Computed values

Within MACE-MPA-0 (machine-learned potential), tetragonal lithium niobate (LiNbO3) (P4mm) (shear strain of +3.38% between the [001] and [110] directions) is found to have an energy relative to the unstrained cell of 0.938 meV/atom and a shear stress of 0.687 GPa.

Within MACE-MPA-0 (machine-learned potential), WMoO6 (P21/m) (+3% uniaxial strain along [001], other dimensions held) is found to have an energy relative to the unstrained cell of 8.446 meV/atom and a uniaxial stress, positive in tension of 5.997 GPa.

Within PBE+D3(BJ), monoclinic BiSb3Te6 (Cm) ((001)-plane biaxial strain: -2%) is found to have an energy relative to the unstrained cell of 4.107 meV/atom and a mean in-plane stress, positive in tension of -1.041 GPa.

Within MACE-MPA-0 (machine-learned potential), rhombohedral Li4Au2GaPb (R3m) (-3% biaxial (10-10) strain at constant perpendicular cell length) is found to have an energy relative to the unstrained cell of 12.35 meV/atom and a mean in-plane stress, positive in tension of -4.313 GPa.

Within r2SCAN, B3 aluminum phosphide (+2% biaxial (001) strain at constant perpendicular cell length) is found to have an energy relative to the unstrained cell of 9.919 meV/atom and a mean in-plane stress, positive in tension of 3.795 GPa.

hexagonal YLaCl6 (P-6) ((0001)-plane biaxial strain: +2%) was studied in PBEsol, where its energy relative to the unstrained cell equals 1.516 meV/atom and its mean in-plane stress, positive in tension equals 0.756 GPa.

Mg3Al2N4 (C2/c) (+3% uniaxial strain along [001], other dimensions held) was studied in PBE, where its energy relative to the unstrained cell equals 5.313 meV/atom and its uniaxial stress, positive in tension equals 5.614 GPa.

monoclinic PdNiGe2 (P21/m) ((010)-plane biaxial strain: -1.5%) was studied in CHGNet 0.3.0 (machine-learned potential), where its energy relative to the unstrained cell equals 1.556 meV/atom and its mean in-plane stress, positive in tension equals -0.958 GPa.